Relaxed structures from a DFT study of these cases:
- tricarbonyl(trimethylenemethane)ruthenium adsorbed on a full inhibitor layer of 1,3-dimethylimidazol-2-ylidene (bound by IMe → C5H7N2* + ½ H2; 3.4 per nm²) on bare TiN(100)
- the reaction Ru(tmm)(CO)3 → Ru(tmm)(CO)2* + CO* (Ru(tmm)(CO)3 = tricarbonyl(trimethylenemethane)ruthenium) at a full inhibitor layer of 1,3-dimethylimidazol-2-ylidene (bound by IMe → C5H7N2* + ½ H2; 3.4 per nm²) on bare TiN(100)
- the reaction [C5H7N2]* + Ru(tmm)(CO)3 → [C5H7N2]Ru(tmm)(CO)2* + CO (Ru(tmm)(CO)3 = tricarbonyl(trimethylenemethane)ruthenium) at a full inhibitor layer of 1,3-dimethylimidazol-2-ylidene (bound by IMe → C5H7N2* + ½ H2; 3.4 per nm²) on bare TiN(100)
- tricarbonyl(trimethylenemethane)ruthenium adsorbed on a full inhibitor layer of 1,3-dimethylimidazol-2-ylidene (bound by IMe → C5H7N2* + ½ H2; 3.4 per nm²), less one molecule per cell, on bare TiN(100)
- the reaction Ru(tmm)(CO)3 → Ru(tmm)(CO)2* + CO* (Ru(tmm)(CO)3 = tricarbonyl(trimethylenemethane)ruthenium) at a full inhibitor layer of 1,3-dimethylimidazol-2-ylidene (bound by IMe → C5H7N2* + ½ H2; 3.4 per nm²), less one molecule per cell, on bare TiN(100)
- the reaction [C5H7N2]* + Ru(tmm)(CO)3 → [C5H7N2]Ru(tmm)(CO)2* + CO (Ru(tmm)(CO)3 = tricarbonyl(trimethylenemethane)ruthenium) at a full inhibitor layer of 1,3-dimethylimidazol-2-ylidene (bound by IMe → C5H7N2* + ½ H2; 3.4 per nm²), less one molecule per cell, on bare TiN(100)

They can include metastable forms and reference structures, such as a clean host or a free molecule. Learned potentials proposed many of the starting structures, and made any amorphous part.

A slab (C25H35N90Ti80), relaxed in r2SCAN+rVV10 with the first 80 atoms held:
230
Lattice="13.3585 0 0 0 13.3585 0 0 0 25" pbc="T T F"
N 0 0 6
N 6.679 0 6
Ti 4.676 0.668 6
Ti 11.355 0.668 6
N 2.672 1.336 6
N 9.351 1.336 6
Ti 0.668 2.004 6
Ti 7.347 2.004 6
N 5.343 2.672 6
N 12.023 2.672 6
Ti 3.34 3.34 6
Ti 10.019 3.34 6
N 1.336 4.008 6
N 8.015 4.008 6
Ti 6.011 4.676 6
Ti 12.691 4.676 6
N 4.008 5.343 6
N 10.687 5.343 6
Ti 2.004 6.011 6
Ti 8.683 6.011 6
N 0 6.679 6
N 6.679 6.679 6
Ti 4.676 7.347 6
Ti 11.355 7.347 6
N 2.672 8.015 6
N 9.351 8.015 6
Ti 0.668 8.683 6
Ti 7.347 8.683 6
N 5.343 9.351 6
N 12.023 9.351 6
Ti 3.34 10.019 6
Ti 10.019 10.019 6
N 1.336 10.687 6
N 8.015 10.687 6
Ti 6.011 11.355 6
Ti 12.691 11.355 6
N 4.008 12.023 6
N 10.687 12.023 6
Ti 2.004 12.691 6
Ti 8.683 12.691 6
Ti 0 0 8.112
Ti 6.679 0 8.112
N 4.676 0.668 8.112
N 11.355 0.668 8.112
Ti 2.672 1.336 8.112
Ti 9.351 1.336 8.112
N 0.668 2.004 8.112
N 7.347 2.004 8.112
Ti 5.343 2.672 8.112
Ti 12.023 2.672 8.112
N 3.34 3.34 8.112
N 10.019 3.34 8.112
Ti 1.336 4.008 8.112
Ti 8.015 4.008 8.112
N 6.011 4.676 8.112
N 12.691 4.676 8.112
Ti 4.008 5.343 8.112
Ti 10.687 5.343 8.112
N 2.004 6.011 8.112
N 8.683 6.011 8.112
Ti 0 6.679 8.112
Ti 6.679 6.679 8.112
N 4.676 7.347 8.112
N 11.355 7.347 8.112
Ti 2.672 8.015 8.112
Ti 9.351 8.015 8.112
N 0.668 8.683 8.112
N 7.347 8.683 8.112
Ti 5.343 9.351 8.112
Ti 12.023 9.351 8.112
N 3.34 10.019 8.112
N 10.019 10.019 8.112
Ti 1.336 10.687 8.112
Ti 8.015 10.687 8.112
N 6.011 11.355 8.112
N 12.691 11.355 8.112
Ti 4.008 12.023 8.112
Ti 10.687 12.023 8.112
N 2.004 12.691 8.112
N 8.683 12.691 8.112
Ti 4.69 0.659 10.245
N 9.349 1.332 10.238
Ti 7.308 1.987 10.231
N 12.023 2.662 10.244
Ti 10.05 3.331 10.226
Ti 3.349 3.357 10.247
N 1.338 3.998 10.245
N 8.012 3.999 10.24
Ti 12.704 4.645 10.221
Ti 5.975 4.652 10.226
N 4.005 5.339 10.232
N 10.689 5.342 10.238
Ti 2.018 5.973 10.229
Ti 8.674 6.012 10.215
N 0.006 6.681 10.233
N 6.676 6.679 10.236
Ti 4.666 7.319 10.226
Ti 11.348 7.346 10.217
N 2.675 8.015 10.234
N 9.353 8.023 10.231
Ti 0.686 8.714 10.229
Ti 7.365 8.714 10.224
N 5.344 9.355 10.236
N 12.023 9.356 10.233
Ti 3.335 10.057 10.222
Ti 10.012 10.051 10.237
N 1.335 10.69 10.241
N 8.013 10.694 10.236
Ti 6.02 11.392 10.239
Ti 12.699 11.374 10.248
N 4.006 12.031 10.246
N 10.689 12.028 10.243
Ti 8.675 12.67 10.242
N 0.006 0.003 10.251
N 6.684 0.003 10.251
Ti 11.378 0.653 10.25
N 2.668 1.333 10.254
Ti 0.642 2.012 10.258
N 5.331 2.664 10.251
Ti 1.989 12.666 10.256
Ti 2.667 1.331 12.239
Ti 9.352 1.345 12.216
Ti 8.017 4.013 12.218
Ti 10.678 5.353 12.223
Ti -0.001 6.683 12.208
Ti 6.682 6.68 12.215
Ti 2.678 8.007 12.215
Ti 9.349 8.011 12.22
Ti 5.352 9.346 12.209
Ti 12.025 9.342 12.218
N 3.321 3.327 12.346
N 6.034 4.681 12.332
N 12.68 4.707 12.313
N 3.361 9.989 12.317
N 6.003 11.348 12.322
N 12.688 11.329 12.347
N 8.698 12.704 12.322
N 4.665 0.666 12.382
N 11.334 0.681 12.354
N 0.677 2.002 12.369
N 7.357 2.018 12.372
Ti 5.344 2.69 12.435
Ti 12.026 2.693 12.389
N 10.005 3.352 12.371
Ti 1.323 4.012 12.417
Ti 4.01 5.348 12.367
N 1.996 6.028 12.354
N 8.679 6.014 12.396
N 11.357 7.346 12.397
N 4.685 7.358 12.367
N 0.667 8.664 12.373
N 7.346 8.672 12.372
N 10.028 10.001 12.373
Ti 1.356 10.67 12.383
Ti 8.022 10.683 12.373
Ti 4 12.008 12.424
Ti 10.69 12.021 12.418
N 2.009 12.698 12.37
Ti 13.335 13.348 12.397
Ti 6.675 13.355 12.426
H 10.194 1.286 14.628
C 12.21 2.989 14.621
C 1.069 4.201 14.631
C 4.182 5.187 14.584
H 12.45 10.069 14.634
C 1.685 10.623 14.616
C 7.816 10.87 14.595
C 3.992 11.652 14.631
C 10.78 12.078 14.64
C 6.937 13.231 14.636
C 13.042 13.203 14.623
C 5.209 2.878 14.657
H 2.317 7.243 14.735
H 1.636 1.791 14.782
H 1.034 5.282 14.828
H 3.915 8.038 14.837
H 7.995 8 14.847
H 9.599 8.781 14.823
H 4.832 10.97 14.82
H 2.473 0.22 14.941
H 7.736 0.584 14.886
H 4.554 2.068 15.008
H 10.67 11.062 15.039
H 9.907 12.624 15.015
H 6.194 2.696 15.105
H 13.059 8.46 15.134
H 6.041 0.221 15.158
H 9.277 2.725 15.169
H 1.934 3.826 15.193
N 7.307 11.948 15.245
H 4.219 12.558 15.205
N 13.226 3.63 15.257
N 4.7 4.125 15.253
C 3.221 7.363 15.342
N 2.809 11.042 15.255
N 11.97 12.668 15.266
C 1.778 0.914 15.415
C 10.067 2.017 15.428
C 8.669 8.666 15.39
C 12.968 9.512 15.417
N 0.499 0.265 15.629
N 11.333 2.689 15.622
N 3.832 6.067 15.565
N 8.062 9.966 15.589
N 0.907 10.117 15.617
H 9.799 1.478 16.336
H 2.939 7.798 16.299
H 12.388 9.599 16.336
H 2.181 1.234 16.375
H 8.903 8.231 16.36
C 12.977 3.729 16.611
C 4.668 4.343 16.615
C 2.724 10.806 16.613
C 7.229 11.713 16.602
C 12.126 12.758 16.637
C 11.781 3.137 16.844
C 4.123 5.568 16.817
C 1.523 10.221 16.845
C 7.701 10.461 16.824
C 13.318 0.002 16.866
H 5.037 3.61 17.312
H 0.321 4.2 17.277
H 3.524 11.078 17.28
H 11.371 12.392 17.313
H 6.85 12.457 17.281
H 3.928 6.125 17.718
H 7.795 9.883 17.728
H 0.461 0.268 17.781
H 11.228 2.977 17.754
H 1.049 9.898 17.756

A slab (C25H35N90Ti80), relaxed in r2SCAN+rVV10 with the first 80 atoms held:
230
Lattice="13.3585 0 0 0 13.3585 0 0 0 25" pbc="T T F"
N 0 0 6
N 6.679 0 6
Ti 4.676 0.668 6
Ti 11.355 0.668 6
N 2.672 1.336 6
N 9.351 1.336 6
Ti 0.668 2.004 6
Ti 7.347 2.004 6
N 5.343 2.672 6
N 12.023 2.672 6
Ti 3.34 3.34 6
Ti 10.019 3.34 6
N 1.336 4.008 6
N 8.015 4.008 6
Ti 6.011 4.676 6
Ti 12.691 4.676 6
N 4.008 5.343 6
N 10.687 5.343 6
Ti 2.004 6.011 6
Ti 8.683 6.011 6
N 0 6.679 6
N 6.679 6.679 6
Ti 4.676 7.347 6
Ti 11.355 7.347 6
N 2.672 8.015 6
N 9.351 8.015 6
Ti 0.668 8.683 6
Ti 7.347 8.683 6
N 5.343 9.351 6
N 12.023 9.351 6
Ti 3.34 10.019 6
Ti 10.019 10.019 6
N 1.336 10.687 6
N 8.015 10.687 6
Ti 6.011 11.355 6
Ti 12.691 11.355 6
N 4.008 12.023 6
N 10.687 12.023 6
Ti 2.004 12.691 6
Ti 8.683 12.691 6
Ti 0 0 8.112
Ti 6.679 0 8.112
N 4.676 0.668 8.112
N 11.355 0.668 8.112
Ti 2.672 1.336 8.112
Ti 9.351 1.336 8.112
N 0.668 2.004 8.112
N 7.347 2.004 8.112
Ti 5.343 2.672 8.112
Ti 12.023 2.672 8.112
N 3.34 3.34 8.112
N 10.019 3.34 8.112
Ti 1.336 4.008 8.112
Ti 8.015 4.008 8.112
N 6.011 4.676 8.112
N 12.691 4.676 8.112
Ti 4.008 5.343 8.112
Ti 10.687 5.343 8.112
N 2.004 6.011 8.112
N 8.683 6.011 8.112
Ti 0 6.679 8.112
Ti 6.679 6.679 8.112
N 4.676 7.347 8.112
N 11.355 7.347 8.112
Ti 2.672 8.015 8.112
Ti 9.351 8.015 8.112
N 0.668 8.683 8.112
N 7.347 8.683 8.112
Ti 5.343 9.351 8.112
Ti 12.023 9.351 8.112
N 3.34 10.019 8.112
N 10.019 10.019 8.112
Ti 1.336 10.687 8.112
Ti 8.015 10.687 8.112
N 6.011 11.355 8.112
N 12.691 11.355 8.112
Ti 4.008 12.023 8.112
Ti 10.687 12.023 8.112
N 2.004 12.691 8.112
N 8.683 12.691 8.112
Ti 4.69 0.659 10.245
Ti 11.378 0.653 10.25
N 9.349 1.332 10.238
Ti 7.308 1.986 10.231
N 12.023 2.662 10.243
Ti 10.051 3.331 10.226
Ti 3.349 3.357 10.248
N 1.339 3.997 10.246
N 8.013 3.999 10.239
Ti 12.704 4.645 10.22
Ti 5.975 4.652 10.226
N 4.005 5.339 10.232
N 10.689 5.342 10.238
Ti 2.017 5.973 10.229
Ti 8.674 6.013 10.215
N 0.006 6.68 10.233
N 6.676 6.68 10.236
Ti 4.666 7.319 10.226
Ti 11.348 7.346 10.217
N 2.675 8.014 10.235
N 9.353 8.023 10.231
Ti 0.686 8.713 10.229
Ti 7.365 8.714 10.225
N 5.344 9.354 10.236
N 12.024 9.356 10.234
Ti 3.335 10.056 10.222
Ti 10.012 10.05 10.237
N 1.335 10.69 10.241
N 8.013 10.694 10.236
Ti 6.02 11.392 10.239
Ti 12.699 11.374 10.248
N 4.007 12.031 10.246
N 10.689 12.028 10.244
Ti 8.675 12.67 10.242
N 0.006 0.003 10.251
N 6.684 0.002 10.251
N 2.668 1.333 10.254
Ti 0.643 2.012 10.258
N 5.331 2.664 10.252
Ti 1.99 12.665 10.256
Ti 2.667 1.333 12.238
Ti 9.352 1.346 12.216
Ti 8.017 4.014 12.217
Ti 10.678 5.352 12.222
Ti -0.001 6.683 12.207
Ti 6.683 6.681 12.216
Ti 2.678 8.007 12.216
Ti 9.35 8.012 12.221
Ti 5.351 9.345 12.21
Ti 12.026 9.342 12.217
N 3.321 3.327 12.346
N 6.035 4.681 12.332
N 12.68 4.706 12.312
N 3.361 9.989 12.318
N 6.003 11.348 12.324
N 12.687 11.329 12.347
N 8.697 12.705 12.321
N 4.666 0.666 12.381
N 11.335 0.681 12.354
N 0.678 2.001 12.372
N 7.357 2.019 12.371
Ti 5.343 2.688 12.435
Ti 12.026 2.692 12.388
N 10.005 3.352 12.37
Ti 1.322 4.01 12.419
Ti 4.012 5.349 12.368
N 1.996 6.028 12.353
N 8.68 6.014 12.396
N 11.357 7.346 12.396
N 4.685 7.358 12.368
N 0.667 8.664 12.374
N 7.346 8.672 12.373
N 10.028 10.002 12.372
Ti 1.357 10.67 12.382
Ti 8.018 10.682 12.372
Ti 4.002 12.007 12.423
Ti 10.69 12.022 12.418
N 2.01 12.697 12.366
Ti 13.336 13.347 12.397
Ti 6.676 13.355 12.428
H 10.18 1.279 14.641
C 12.201 2.992 14.619
C 1.055 4.211 14.63
C 4.167 5.176 14.585
H 12.45 10.08 14.633
C 1.686 10.626 14.616
C 7.843 10.883 14.595
C 3.987 11.668 14.633
C 10.779 12.089 14.64
C 6.938 13.237 14.637
C 13.048 13.199 14.623
C 5.208 2.873 14.656
H 2.399 0.232 14.757
H 1.007 5.294 14.816
H 2.265 7.236 14.767
H 3.882 7.996 14.809
H 8.08 8.053 14.821
H 9.695 8.812 14.835
H 4.838 11.005 14.839
H 7.707 0.621 14.894
H 1.683 1.853 14.976
H 4.585 2.043 15.017
H 10.674 11.074 15.042
H 9.906 12.632 15.016
H 6.203 2.725 15.096
H 9.271 2.737 15.141
H 13.049 8.47 15.139
H 6.026 0.191 15.155
H 1.92 3.853 15.202
N 7.357 11.969 15.249
H 4.19 12.588 15.195
N 13.214 3.636 15.255
N 4.661 4.103 15.255
C 3.189 7.343 15.345
N 2.809 11.046 15.256
N 11.968 12.682 15.266
C 1.806 0.865 15.417
C 10.053 2.028 15.423
C 8.754 8.702 15.384
C 12.963 9.523 15.418
N 0.512 0.246 15.63
N 11.321 2.695 15.619
N 3.786 6.041 15.569
N 8.153 10.004 15.591
N 0.906 10.122 15.617
H 9.769 1.512 16.341
H 2.948 7.8 16.304
H 12.382 9.616 16.336
H 2.32 0.956 16.374
H 8.964 8.249 16.352
C 12.963 3.737 16.609
C 4.577 4.296 16.619
C 2.723 10.809 16.613
C 7.363 11.765 16.613
C 12.12 12.776 16.637
C 11.766 3.147 16.841
C 4.025 5.518 16.821
C 1.522 10.225 16.845
C 7.866 10.525 16.834
C 13.322 0.001 16.867
H 4.921 3.55 17.315
H 0.305 4.21 17.276
H 3.522 11.082 17.281
H 11.36 12.419 17.312
H 7.011 12.519 17.295
H 3.792 6.055 17.725
H 8.033 9.974 17.744
H 0.469 0.257 17.781
H 11.211 2.988 17.75
H 1.048 9.901 17.756
